isolated system of one neutral indium atom and one neutral iodine atom, lowest electronic state found, head-on collision, by centre-of-mass energy by scalar-relativistic PBE0 (remark: not checked against measurements) → distance of closest approach (at 1 eV) 2.052 Å, distance of closest approach (at 3 eV) 1.968 Å, distance of closest approach (at 10 eV) 1.787 Å, distance of closest approach (at 30 eV) 1.546 Å, distance of closest approach (at 100 eV) 1.251 Å, distance of closest approach (at 300 eV) 1.000 Å
the gas-phase reaction TaH5 + HF → TaH4F + H2 by ωB97M-V//PBE0-D3(BJ) → reaction enthalpy at 298 K -221.3 kJ/mol, Gibbs energy of reaction at 298 K and 1 bar -217 kJ/mol, Gibbs energy of reaction at 500 K and 1 bar -214 kJ/mol, Gibbs energy of reaction at 700 K and 1 bar -212 kJ/mol
the gas-phase dissociation CF3CF2CHF2⁻ (much stretched) → CHF2CFCF3⁻ + F, parent molecule: 1,1,1,2,2,3,3-heptafluoropropane by ωB97M-V//ωB97X-D3(BJ) (remark: not checked against measurements; the ion is at best metastable) → dissociation energy at 0 K 2.43 eV
amorphous indium gallium zinc oxide with an atomic ratio of In:Ga:Zn = 10:1:1, O atom (neighbours In at 2.07 Å (which has 5 O), In at 2.10 Å (6 O), In at 2.16 Å (6 O)), defect-free, quenched sample 2, 1 eV broadening, energy scale calibrated to ZnO's measured peak by LAK with a full core hole on r2SCAN geometries (remark: not checked against measurements; a learned potential made the glass) → peak cross-section of the O K-edge absorption (1st of 3 peaks) 0.98 Mb, peak cross-section of the O K-edge absorption (2nd of 3 peaks) 0.78 Mb, peak cross-section of the O K-edge absorption (3rd of 3 peaks) 0.60 Mb
amorphous In-Ga oxide (In:Ga = 1:5), O atom (bonded to 1 In and 2 Ga; 2.49 Å from the defect) at an O vacancy holding two H (charge 0; as two H on metals; the missing O was bonded to 1 In and 3 Ga; nearest metals Ga at 2.1 Å, Ga at 2.1 Å, In at 2.3 Å, Ga at 2.8 Å and In at 3.5 Å) by r²SCAN (remark: such values missed their lab check; a learned potential made the glass) → quadrupole coupling C_Q of ¹⁷O 3.54 MHz, field-gradient asymmetry η 0.74
α-cristobalite SiO2(101) surface with 4.9 single silanols/nm², etch step (*O)2SiF2 + CH3F(g) → (*O)SiF3 + *OCH3 (CH3F breaking the Si-O back bond; once the site has reacted with 1 HF), 1.63 nm² cell by transition-state theory on HSE06-D3(BJ)//r2SCAN+rVV10 with a ωB97M-V cluster correction (remark: r2SCAN+rVV10 missed its lab check on barriers) → log10 of the rate of crossing the barrier in s⁻¹ (from the gas at 1 Torr, per free site, 25 °C) -37.3, log10 of the rate of crossing the barrier in s⁻¹ (from the gas at 1 Torr, per free site, 250 °C) -20.5, log10 of the rate of crossing the barrier in s⁻¹ (from the gas at 1 Torr, per free site, 600 °C) -11.3, log10 of the rate constant of crossing the barrier in s⁻¹ (from the adsorbed state, 25 °C) -33.7, log10 of the rate constant of crossing the barrier in s⁻¹ (from the adsorbed state, 250 °C) -14.4, log10 of the rate constant of crossing the barrier in s⁻¹ (from the adsorbed state, 600 °C) -4.0
gaseous IrI2, name: iridium diiodide by B2GP-PLYP-D3(BJ)//ωB97X-D3(BJ) (remark: not checked against measurements) → vertical ionization energy 8.83 eV, adiabatic electron affinity 3.26 eV
gaseous ZrCl(OH), name: chloro(hydroxo)zirconium by ωB97M-V without VV10//ωB97X-D3(BJ) (remark: a ground state's spin is unsure) → dipole moment 2.88 D